Computed values

Al5Mn13Cu6Te24 (space group C222) / r²SCAN+rVV10, quasi-harmonic to first order / average linear thermal expansion coefficient at room temperature (dispersion-corrected r2SCAN): 5.0 10⁻⁶/K / linear thermal expansivity α averaged from 300 K to 1000 K using the r2SCAN meta-GGA: 5.6 10⁻⁶/K / r2SCAN Grüneisen parameter γ at room temperature: 0.53 / (∂P/∂T)_V at room temperature (r2SCAN): 0.73 MPa/K